At the rev-vdW-DF2 level, a pseudomorphically strained Re thin film on an adsorbate-free cubic TaN(100) substrate (remark: the same calculation in r2SCAN+rVV10 missed its lab check on wetting; includes a change of the substrate itself; a soft, vacancy-free slab, unlike the real crystal) shows a formation energy per atom of monolayer 3 relative to the unstrained bulk metal of 0.28 eV.